Within r2SCAN+rVV10, YIr2 (111) grown on BaCO3 (100) (remark: this method failed a lab check: work of separation) is found to have a work of separation of 1.12 J/m².
Within r2SCAN+rVV10, MnAl (001) grown on Co2FeSi (100) is found to have a work of separation of 5.79 J/m² and a contact potential of 0.12 eV.
a film of Au (001) on YAlO3 (010) was studied in r2SCAN+rVV10 (remark: this method failed a lab check: a work of adhesion's change between two substrates), where its work of separation equals 0.54 J/m², its work of adhesion (at most twice the metal's surface energy) equals 0.54 J/m² and its contact angle equals 128 degrees.
MgAl2O4 (100) grown on tetragonal ZrO2 (001) was studied in r2SCAN+rVV10, where its work of separation equals 2.15 J/m² and its interface dipole equals -0.84 eV.
Within r2SCAN+rVV10, Zr2N2S (0001) grown on 6H SiC (0001)B is found to have a work of separation of 1.43 J/m², a shortest distance across of 1.75 Å and an interface dipole of -0.73 eV.
Within r2SCAN+rVV10, Pa-3 PdSb2(111) on P63/mmc Pt2B(0001) (remark: the work of separation and contact potential missed their lab checks) is found to have a work of separation of 2.39 J/m².
Within r2SCAN+rVV10, a film of Pd (001) on LiAlO2 (100) (remark: this method failed a lab check: a work of adhesion's change between two substrates) is found to have a work of separation of 1.10 J/m², a work of adhesion (at most twice the metal's surface energy) of 1.10 J/m² and a contact angle of 118 degrees.
Within r2SCAN+rVV10, NbAs (001) grown on Ag2F (01-11) (remark: the work of separation and contact potential missed their lab checks) is found to have a work of separation of 1.22 J/m² and a contact potential of -0.27 eV.
Within r2SCAN+rVV10, a film of Ag (111) on rutile-structured TiO2 (100) (remark: this method failed a lab check: a work of adhesion's change between two substrates) is found to have a work of separation of 0.59 J/m², a work of adhesion (at most twice the metal's surface energy) of 0.59 J/m² and a contact angle of 120 degrees.
Within r2SCAN+rVV10, Nb3Si (100) grown on In2O3 (100) (remark: this method failed a lab check: work of separation) is found to have a work of separation of 3.06 J/m².
Within r2SCAN+rVV10, Fm-3m HfO2(111) on Pn-3m SiC2N4(111) is found to have a work of separation of 0.80 J/m².
Within r2SCAN+rVV10, NbP (001) grown on K2HgO2 (001) (remark: this method failed a lab check: work of separation) is found to have a work of separation of 1.35 J/m².
NbAs (001) grown on Zr3GeO8 (001) was studied in r2SCAN+rVV10 (remark: this method failed a lab check: work of separation), where its work of separation equals 1.49 J/m².
a film of Na (110) on Mo2C (101) was studied in r2SCAN+rVV10, where its work of separation equals 1.39 J/m², its work of adhesion (at most twice the metal's surface energy) equals 0.53 J/m² and its contact angle equals 0 degrees.
Within r2SCAN+rVV10, Nb2C (100) grown on trigonal SiO2 (10-10) (remark: this method failed a lab check: work of separation) is found to have a work of separation of 1.96 J/m².
FeCo (110) grown on TaN (10-10) (P-62m) was studied in r2SCAN+rVV10, where its work of separation equals 3.72 J/m², its shortest distance across equals 2.06 Å and its contact potential equals 0.37 eV.